First-principles data

α-cristobalite SiO2(101) slab terminated by single silanols at a coverage of 4.9 nm⁻², Mo(CO)6 adsorbed, in-plane cell area 1.63 nm², pressure of the gas 10 Pa
functional: transition-state theory on r2SCAN+rVV10
remark: not checked against measurements
log10(θ) at adsorption-desorption equilibrium for the intact molecule, 250 °C, reactions ignored: -8.2

TiN(111) with NH adsorbed at full coverage in the would-be N positions of the next layer, bis(cyclopentadienyl)ruthenium adsorbed, in-plane cell area 0.93 nm², pressure of the gas 10 Pa
functional: transition-state theory on optB88-vdW//r2SCAN+rVV10
remark: not checked against measurements
log10(θ) at adsorption-desorption equilibrium for the intact molecule, 250 °C, reactions ignored: -6.6

amorphous HfO2 with 6.7×10¹⁴ OH/cm², HfCl4 adsorbed on a full inhibitor layer of phenylphosphonic acid (bound by PhPO3H2 + OH* → PC6H5O3* + H* + H2O; 3.3 per nm²), less one molecule per cell,, in-plane cell area 1.19 nm², pressure of the gas 10 Pa
functional: transition-state theory on optB88-vdW//r2SCAN+rVV10
remark: not checked against measurements; one patch of a glass that a learned potential made; with estimated vibrations
log10(θ) at adsorption-desorption equilibrium for the intact molecule, 250 °C, reactions ignored: 0.0

clean W(110), WF6 adsorbed, in-plane cell area 1.13 nm², pressure of the gas 10 Pa
functional: transition-state theory on rev-vdW-DF2//r2SCAN+rVV10
remark: this method missed its lab check on desorption; a lower, reacted state exists
log10(θ) at adsorption-desorption equilibrium for the intact molecule, 250 °C, reactions ignored: 0.0

clean Ru(0001), HfCl4 adsorbed on a full inhibitor layer of CF3C2H4SH (bound by CF3C2H4SH → C3H4SF3* + ½ H2; 5.7 per nm²), in-plane cell area 1.57 nm², pressure of the gas 10 Pa
functional: transition-state theory on r2SCAN+rVV10
remark: not checked against measurements; with estimated vibrations
log10(θ) at adsorption-desorption equilibrium for the intact molecule, 250 °C, reactions ignored: -10.2

clean Cu(111), HfCl4 adsorbed on a full inhibitor layer of butylsilane (bound by SiH3(nBu) → SiC4H11* + ½ H2; 6.1 per nm²), in-plane cell area 1.48 nm², pressure of the gas 10 Pa
functional: transition-state theory on r2SCAN+rVV10
remark: not checked against measurements; with estimated vibrations
log10(θ) at adsorption-desorption equilibrium for the intact molecule, 250 °C, reactions ignored: -10.5